Simulation summary

[DFT-r2SCAN] CHfMoP (P3m1, No. 156): bulk resistivity at room temperature = 70.2 uOhm cm
[PET-OMAD-S (machine-learned potential)] Rb₆Se₂Te (Immm, No. 71): G_VRH = 6.05 GPa, VRH-averaged elastic modulus E = 15.83 GPa, highest zone-center phonon frequency of the computed cell = 99.16 1/cm, energy relative to the composition-weighted average of Rb₂Se and Rb₂Te in their Fm-3m forms = 4.765 meV atom⁻¹, Hill-averaged Poisson ratio = 0.308, longitudinal acoustic velocity (polycrystalline average) = 2.568 km s⁻¹